Computed values

Within PET-OMat-S (machine-learned potential), Si13C in I-4m2 is found to have a formation energy per atom of 0.12 eV/atom.
Within DFT (LDA), K2NaBi in P63/mmc, no. 194 is found to have a lowest Γ-point phonon frequency excluding acoustic modes (imaginary reported as negative) of 34.97 cm-1.
AgNCO in Cmcm, no. 63 was studied in DFT (LDA), where its bulk elastic modulus equals 37 GPa.
CuCoRhF6 in P312, no. 149 was studied in DFT-PBEsol, where its mean atomic volume equals 11.9 A^3/atom.
Within DFT-PBEsol, Co2Pt2Ni7 in C2/m, no. 12 is found to have a DOS near E_F (about ±0.4 eV) of 1.357 states/eV per atom, a spin polarisation near the Fermi level of -52.23 % and a maximum site-projected spin moment of 1.741 Bohr magnetons.
Within DFT-HSE06, ZnAl4Sb4S in R3m, no. 160 is found to have an effective mass of electrons of 0.19 m_e.
NiAgPd2In2 in P3m1, no. 156 was studied in DFT-HSE06, where its mean atomic volume equals 16.3 A^3/atom.
Within DFT-r2SCAN, pyrochlore calcium pyrotantalate (+1% biaxial strain in the (001) plane) is found to have a directionally averaged hole effective mass (harmonic mean) of 1.768 m_e, a strain energy per atom of 2.313 meV atom⁻¹ and a mean in-plane stress σ_∥ (positive = tensile) of 3.111 GPa.
CaB2GeO6 in R-3, no. 148 was studied in DFT-HSE06, where its calculated minimum direct band gap equals 6.997 eV.
VPdS2 in P-6m2, no. 187 was studied in OFR2, where its DOS near E_F (about ±0.2 eV) equals 0.579 states/eV per atom and its Fermi-surface average of v_F equals 2.986 10⁵ m/s.
Within WC, AgLuTe2 in R-3m, no. 166 is found to have a calculated E_g of 0.54 eV.
Within DFT-r2SCAN, L12 ScGa3 in Pm-3m, no. 221 is found to have a DOS near E_F (about ±0.4 eV) of 0.364 states/eV per atom and a max. Γ phonon freq. (computed cell) of 264.2 cm-1.